DFT results

## orthorhombic Ir1 O4 Ti1 [Cmmm]
vdW-DF-cx results
softest optical mode frequency at q = 0 (negative if unstable): 12.04 cm^-1

## hexagonal Mo1 Te4 W1 [P6̄m2], neutral antisite tellurium on the tungsten sublattice (TeW), cell size N_atoms = 24
r2SCAN+rVV10 results
calculated E_LUMO − E_HOMO: 0.000 eV

## SnPtS2Se2 [P3m1], P substituting for Se (site 1 of 2), 1 in 8
rev-vdW-DF2 results
a-axis length: 3.673 Å
c-axis lattice parameter: 11.51 Å
mean dopant-site bond length (CN = 3): 2.597 Å
change in average atomic volume: -0.181 %

## face-centered cubic Ru
PBEsol results
a-axis length: 3.766 Å
mean nearest-neighbour distance: 2.663 Å
average distance from Ru to its 12 nearest neighbors: 2.663 Å